Calculated properties

Formula, Space group, System, Method, Remark, Result
rhombohedral Pb4Mg3S7, #166, +2.25% [0001] uniaxial strain, rMS-RPBEl, -, average DOS within approximately ±0.4 eV of the Fermi level 0.045 states/eV per atom
hexagonal AlHfB4, #191, 1/1 superlattice, HSE06, -, average DOS within approximately ±0.4 eV of the Fermi level 0.164 states/eV per atom
cubic Zn2Si, #225, -, BEEF-vdW, doubtful, average DOS within approximately ±0.4 eV of the Fermi level 0.272 states/eV per atom
tetragonal Al2W2NbTi3, #107, -, optB88-vdW, -, average DOS within approximately ±0.4 eV of the Fermi level 0.632 states/eV per atom
trigonal InNi9Sb2, #164, -, AM05, -, average DOS within approximately ±0.4 eV of the Fermi level 0.677 states/eV per atom
orthorhombic AuMgSrSi2, #22, -, BLYP, -, average DOS within approximately ±0.4 eV of the Fermi level 0.241 states/eV per atom
Y2ZrP3, Fmmm, -, HSE06, -, average DOS within approximately ±0.4 eV of the Fermi level 0.227 states/eV per atom
orthorhombic SnNb2Sc2Ge, #74, -, HISS+SOC, -, average DOS within approximately ±0.4 eV of the Fermi level 0.626 states/eV per atom
ScBiSe, P4/nmm, -, SCAN, -, average DOS within approximately ±0.4 eV of the Fermi level 0.478 states/eV per atom
orthorhombic Mn4CaSrP4, #65, -, PBEsol, -, average DOS within approximately ±0.4 eV of the Fermi level 0.753 states/eV per atom; DOS spin polarization near EF -34.44 %; maximum zone-centre phonon frequency ω_max of the modelled cell 402.4 cm^-1; highest spin moment of any atom 1.207 Bohr magnetons; mixing energy relative to CaMn2P2 and SrMn2P2 in the I4/mmm structure 19.38 meV per atom
orthorhombic Re2Fe2TiSc, #44, -, r2SCAN, doubtful, average DOS within approximately ±0.4 eV of the Fermi level 0.664 states/eV per atom; DOS spin polarization near EF 17.26 %; maximum zone-centre phonon frequency ω_max of the modelled cell 339.8 cm^-1; highest spin moment of any atom 2.549 Bohr magnetons
triclinic MnTi4Zr, #2, -, SCAN+rVV10, -, average DOS within approximately ±0.4 eV of the Fermi level 0.895 states/eV per atom
WTiSe3Te, P3m1, -, r2SCAN+rVV10, -, average DOS within approximately ±0.4 eV of the Fermi level 0.357 states/eV per atom
Zr3Te2, I4/mmm, -, optB88-vdW, -, average DOS within approximately ±0.4 eV of the Fermi level 0.702 states/eV per atom
Ga2Al3O8, C2/m, -, rVV10, -, average DOS within approximately ±0.4 eV of the Fermi level 0.391 states/eV per atom
rhombohedral Au2PtBa3As3, #155, -, OFR2, -, average DOS within approximately ±0.4 eV of the Fermi level 0.261 states/eV per atom; mixing energy relative to BaAuAs and BaPtAs in the P-6m2 structure -10.94 meV per atom
hexagonal InAl2P3, #182, -3.6% (10-10) biaxial strain, TM, -, "average DOS within approximately ±0.4 eV of the Fermi level 0.235 states/eV per atom; E_strain 24.31 meV per atom; average in-plane normal stress (+ tensile, − compressive) -6.569 GPa"
rhombohedral Pb5SnPt6, #155, -, HSE06, -, average DOS within approximately ±0.4 eV of the Fermi level 0.360 states/eV per atom; maximum zone-centre phonon frequency ω_max of the modelled cell 173.8 cm^-1; mixing energy relative to PtSn and PtPb in the P63/mmc structure 0.721 meV per atom
trigonal BiKCsF6, #156, -, PBEsol, "doubtful: the average over energy may be far from the value at the Fermi level itself, and can even change the other way", average DOS within approximately ±0.4 eV of the Fermi level 0.294 states/eV per atom
tetragonal Co2MoMn, #123, -, PBEsol+SOC, -, average DOS within approximately ±0.4 eV of the Fermi level 0.891 states/eV per atom; highest spin moment of any atom 1.423 Bohr magnetons; maximum absolute site-resolved orbital moment m_orb 0.015 Bohr magnetons
monoclinic InAlAg2MgSr, #12, -, AM05, -, average DOS within approximately ±0.4 eV of the Fermi level 0.416 states/eV per atom
tetragonal AgLiYBa, #139, -, vdW-DF-cx, -, average DOS within approximately ±0.4 eV of the Fermi level 0.950 states/eV per atom; maximum zone-centre phonon frequency ω_max of the modelled cell 319.2 cm^-1
triclinic ZnGaFe4, #2, -, LDA, -, average DOS within approximately ±0.4 eV of the Fermi level 0.502 states/eV per atom; DOS spin polarization near EF -7.63 %; highest spin moment of any atom 2.344 Bohr magnetons
Pd2Au8InSn, P-1, -, optB88-vdW, -, average DOS within approximately ±0.4 eV of the Fermi level 0.319 states/eV per atom
orthorhombic Al2Pt2RuCoTi2, #21, -, LDA, -, average DOS within approximately ±0.4 eV of the Fermi level 0.661 states/eV per atom; DOS spin polarization near EF 0.68 %; highest spin moment of any atom 0.704 Bohr magnetons
Rh4NiPtAl6, I4/mmm, -, optB88-vdW, -, average DOS within approximately ±0.4 eV of the Fermi level 0.414 states/eV per atom; mixing energy relative to Rh2NiAl3 and Rh2PtAl3 in the P4/mmm structure -1.983 meV per atom
orthorhombic Rh5Ta3, #65, -, r2SCAN+rVV10, -, average DOS within approximately ±0.4 eV of the Fermi level 0.703 states/eV per atom
tetragonal FePt2Ni, #123, -, AM05, -, average DOS within approximately ±0.4 eV of the Fermi level 1.004 states/eV per atom; DOS spin polarization near EF -52.86 %; highest spin moment of any atom 3.147 Bohr magnetons
tetragonal Fe3N2, #139, -0.75% [100] uniaxial strain, HSE06, not the ground state, average DOS within approximately ±0.4 eV of the Fermi level 0.325 states/eV per atom; highest spin moment of any atom 3.765 Bohr magnetons; E_strain 0.515 meV per atom; longitudinal stress in uniaxial tension (+) or compression (−) -2.146 GPa
tetragonal Al8CoSc2, #123, -, SCAN, -, average DOS within approximately ±0.4 eV of the Fermi level 0.319 states/eV per atom
orthorhombic NiIn2AgSb2, #22, -, r2SCAN+rVV10, -, average DOS within approximately ±0.4 eV of the Fermi level 0.446 states/eV per atom
orthorhombic Ga5InSr4Si2, #44, -, r2SCAN+D3(BJ)-ATM, -, average DOS within approximately ±0.4 eV of the Fermi level 0.354 states/eV per atom